Calculations on Au6In2Ge (C2/m) with PBEsol yield a Ge-site bond length averaged over the 10 nearest neighbours of 2.887 angstrom.